Computed values

| Formula | Case | Method | Remark | Result |
|---|---|---|---|---|
| bare (0001)-oriented ruthenium surface | Ru atom (in C14H16Ru; bonded to 10 C, and to Ru of the surface) of reacted Ru(EtCp)2 (split into C14H16Ru (on Ru) and 2 × H (on Ru)), coverage 0.99 per nm² | r²SCAN on r²SCAN+rVV10 geometries | other products may be lower | Bader effective charge of ruthenium in the ground state 0.60 e; Bader charge of Ru with the core hole (hole charge included) 0.33 e; ΔN_Bader of the adsorbate (core-hole state minus ground state, overestimates charge transfer) 0.79 |
| clean (110)-oriented RuAl surface | surface Ru atom (bonded to 6 Al and 4 Ru, and to Cl of the adsorbate; 0.1 Å above the adsorbate-free surface's top heavy atom; one of 2 alike) beside reacted SiH2Cl2 (split into ClSi (on Ru), 2 × H (on Ru) and Cl (on Al and Ru)), coverage 1.00 per nm² | r²SCAN on r²SCAN+rVV10 geometries | other products may be lower | Bader effective charge of ruthenium in the ground state -1.55 e; Bader charge of Ru with the core hole (hole charge included) -1.41 e |